Simulation summary

Hg₄ZnTe₅(100) slab (space group Imm2, No. 44), 6.7 Å thick film by PET-OMat-S+D3(BJ) (machine-learned potential) -> surface energy 0.3 J/m2
face-centered cubic ruthenium(111) slab, 8.8 Å thick film by PET-MAD-S 1.6 (machine-learned potential) -> surface energy 2.3 J/m2
β-molybdenum monoboride(001) slab, 7.7 Å thick film by CHGNet 0.3.0 (machine-learned potential) -> surface energy 2.1 J/m2
PdNi(001) slab (space group C2/m, No. 12), 8.6 Å thick film by DFT (PBEsol) -> surface energy 2.1 J/m2